{"formula": "MgZn4S3Se2", "sg": "R3m", "xc": "HLE17", "mean electron mass [electron masses]": 0.22}
{"formula": "NbO10PTa2", "sg": "Cm", "xc": "PBEsol", "mean electron mass [electron masses]": 1.01}